formula & symmetry & system & method & remark & result \\
\hline
Ca$_{2}$Cu$_{3}$ZnGa$_{4}$ & P-4m2 & - & HISS & - & density of states within about 0.4 eV of the Fermi level 0.313 states/eV per atom \\
InGeS$_{3}$ & - & substitutional tellurium on the sulfur site (Te$_\text{S}$) in a sheet, 16.7% Te & LDA & - & calculated widest gap near the Fermi level 1.294 eV; calculated gap between filled and empty levels 1.294 eV \\
Ti$_{6}$Co$_{7}$Al$_{16}$ & Fm-3m & substitutional manganese on the cobalt site (Mn$_\text{Co}$) (site 1 of 2), 1 in 7 & r2SCAN & doubtful & substitution energy 1.30 eV \\
Sc3Ag2Ga4 & C2/m & (001) surface, 21.8 Å film & HSE06 & - & calculated band gap 0.00 eV \\